[DD-RSH-CAM] α-germanium(II) telluride, Mn interstitial: closest manganese–tellurium distance, charge state +2 = 2.77 Å, closest manganese–tellurium distance, charge state +1 = 2.78 Å
[HSE06] Mn on Mo's site beside a vacancy of Te in free-standing monolayer 2H-MoTe2 (remark: such sites, shapes and spins missed their lab check): nearest-neighbor distance of the Mn atom (to Te) in the -2 charge state = 2.60 Å, Bader charge of the Mn atom in charge state -2 = 0.81 e